DFT results

Crystal  Symmetry  System  Method  Result
KLiO  P4/nmm  wavelength: 193, thickness: 1000, diameter: 30, bias: 2, gap: HSE06, bands: semilocal  a photodiode's simulation (drift-diffusion, with HSE06's gap and AMSET on r2SCAN's bands)  bandwidth (BW) as a photodiode 6.57 GHz; quantum efficiency at a wavelength of 193 nm 100 %; bandwidth-efficiency product 6.57 GHz; saturation photocurrent per unit area 704.7 A/cm²
GaAl2N3  Cmc21  wavelength: 213, thickness: 1000, diameter: 30, bias: 2, gap: G0W0, bands: semilocal  a photodiode's simulation (drift-diffusion, with G0W0's gap and AMSET on r2SCAN's bands)  bandwidth (BW) as a photodiode 42.95 GHz; quantum efficiency at a wavelength of 213 nm 100 %; bandwidth-efficiency product 42.94 GHz; saturation photocurrent per unit area 7735.4 A/cm²
In<sub>2</sub>Ga<sub>13</sub>RhO<sub>24</sub>  P1, no. 1  wavelength: 405, thickness: 1000, diameter: 30, bias: 2, gap: own, bands: semilocal  a photodiode's simulation (drift-diffusion, with r2SCANh's gap and AMSET on r2SCAN's bands)  bandwidth (BW) as a photodiode 0.61 GHz; quantum efficiency at a wavelength of 405 nm 11 %; bandwidth-efficiency product 0.07 GHz; saturation photocurrent per unit area 160.0 A/cm²